Calculated properties

1. MoC (P-6m2, #187), vacancy-mediated platinum diffusion, substituting for Mo, as a complex with a vacant Mo site: r2SCAN Bader charge on Pt at the saddle point 0.16 e, local magnetic moment on Pt in the transition state 0 μ_B, relaxation volume at the saddle point 1.3 Å3, shortest Pt-C interatomic distance at the saddle point 2.22 Å, shortest Pt-Mo interatomic distance at the saddle point 2.83 Å
2. bare Co(0001), Pt atom (bonded to 7 C) of intact adsorbed Pt(MeCp)Me3, coverage 1.19 per nm²: r2SCAN on r2SCAN+rVV10 geometries (remark: at best metastable, as a reacted form is lower) initial-state Bader charge of Pt (no core hole) 0.48 e
3. bare Pt(111) surface, surface Pt atom (bonded to 9 Pt, and to Al of the adsorbate; 0.1 Å above the adsorbate-free surface's top heavy atom; one of 2 alike) beside the adsorbed product of the step AlMe2(OiPr) → AlMe(OiPr)* + Me*, adsorbate coverage of 0.94 per nm²: r2SCAN on r2SCAN+rVV10 geometries (remark: the program warned about the relaxation's electronic state; the product may have lower forms) initial-state Bader charge of Pt (no core hole) -0.46 e, Bader charge on Pt in the core-hole state, including the charge of the hole -0.34 e
4. Al3Nb (I4/mmm, #139), platinum atom occupying a niobium lattice site: r2SCAN Pt Bader charge -2.97 e, Pt magnetic moment 0 μ_B, defect relaxation volume -1.5 Å3, minimum Pt-Al distance 2.52 Å